La5Sn4 (Pnma); r2SCAN; d_NN(Sn–Sn): 3.01 Å; NN La–Sn separation: 3.24 Å
ScMnGe (P-62m); r2SCAN; d ln M/d ln V: 0.75; bulk modulus (K): 92.1 GPa